Calculated properties

We ran DD-RSH-CAM on a neutral vacant oxygen site (site 1 of 2) in AgAuK2O4 (space group Amm2) (simulation box of 32 atoms) and found that its calculated largest E_g near the Fermi energy is 3.093 eV and its calculated HOMO-LUMO energy gap ΔE_HL is 3.093 eV. We ran HSE06 on Te substituting for Po in Cs2PoCl2Br4 (space group I4/mmm) (1 in 4) and found that its calculated largest E_g near the Fermi energy is 3.131 eV and its calculated HOMO-LUMO energy gap ΔE_HL is 3.131 eV. When SnGe2Si3N8 (space group R-3m) is calculated with SCAN0, the calculated largest E_g near the Fermi energy is 4.263 eV and the calculated HOMO-LUMO energy gap ΔE_HL is 4.263 eV. When Mg2RbCsSb2 (space group P4mm) is calculated with PBEsol, the calculated largest E_g near the Fermi energy is 0.908 eV and the calculated HOMO-LUMO energy gap ΔE_HL is 0.908 eV. When selenium replacing copper in MoCuO4-III (substitution level 1/4) is calculated with GAM (remark: not the ground state), the calculated largest E_g near the Fermi energy is 0.647 eV and the calculated HOMO-LUMO energy gap ΔE_HL is 0.000 eV. When a neutral vacant nitrogen site (next to 1 Al and 3 Sc) in Al3Ga3Sc2N8 (space group Pm) (simulation box of 32 atoms) is calculated with HSE06 (remark: doubtful), the calculated largest E_g near the Fermi energy is 1.006 eV. We ran evGW@r2SCAN on bismuth replacing antimony in AlGa5As5Sb (space group Cm) (substitution level 1/4) and found that its calculated largest E_g near the Fermi energy is 1.300 eV and its calculated HOMO-LUMO energy gap ΔE_HL is 1.300 eV. When Al2In4P5Sb (space group P1) is calculated with LDA, the calculated largest E_g near the Fermi energy is 0.518 eV and the calculated HOMO-LUMO energy gap ΔE_HL is 0.518 eV. When gold replacing germanium (4-fold site) in monoclinic CaGe2O5 (substitution level 1/8) is calculated with DD-RSH-CAM, the calculated largest E_g near the Fermi energy is 2.760 eV, the calculated HOMO-LUMO energy gap ΔE_HL is 2.760 eV, the total spin magnetic moment of the cell is 1 μB and the largest on-site spin moment is 0.208 μB. When yttrium replacing barium in GaBaBO3F2 (space group P63/m) (substitution level 1/6) is calculated with r²SCAN, the calculated largest E_g near the Fermi energy is 5.460 eV and the calculated HOMO-LUMO energy gap ΔE_HL is 0.000 eV. When Ta2O5 (space group Cmmm) is calculated with SG4, the calculated largest E_g near the Fermi energy is 2.139 eV and the calculated HOMO-LUMO energy gap ΔE_HL is 2.139 eV. In the lab, Ta2O5 (phase not stated) shows a band gap of 3.9 eV. When Ta substituting for Ca (site 2 of 2) in two-layer pseudowollastonite (CaSiO3) (space group C2/c) (1 in 6) is calculated with r2SCANh, the calculated largest E_g near the Fermi energy is 4.558 eV, the calculated HOMO-LUMO energy gap ΔE_HL is 1.261 eV, the total spin magnetic moment of the cell is 3 μB and the largest on-site spin moment is 1.959 μB. We ran MS-PBEl on La substituting for Ba in Ba2BiI (space group R-3m) (1 in 14) and found that its calculated largest E_g near the Fermi energy is 1.041 eV and its calculated HOMO-LUMO energy gap ΔE_HL is 0.000 eV. When indium replacing gallium (site 2 of 3) in AlGa6Sb7 (space group Imm2) (substitution level 1/12) is calculated with HSE06, the calculated largest E_g near the Fermi energy is 0.838 eV and the calculated HOMO-LUMO energy gap ΔE_HL is 0.838 eV. We ran r²SCAN on beryllium replacing magnesium (4-fold site) in Mg3BN3 (space group P4/mmm) (substitution level 1/12) and found that its calculated largest E_g near the Fermi energy is 0.767 eV and its calculated HOMO-LUMO energy gap ΔE_HL is 0.767 eV. When tin replacing bismuth in GaBiO3 (space group Pmc21) (substitution level 1/6) is calculated with DD-RSH-CAM (remark: doubtful), the calculated largest E_g near the Fermi energy is 1.948 eV.